Simulation summary

compound  theory  r_Sb–H (new bond in product 1) [Å]  MBO(Sb–H) for the new bond in the first product  Sb Hirshfeld charge (first product) [e]  distance between the newly bonded Al and N atoms in the second product [Å]  Mayer bond order of the new Al-N bond in the second product  Hirshfeld charge on Al in the second product [e]
gas-phase reaction between Sb(N(CH₃)₂)3 and AlH₃ that forms SbH(N(CH₃)₂)2 and AlH₂(N(CH₃)₂)  ωB97X-D3(BJ)  1.71  0.96  0.37  1.77  1.20  0.49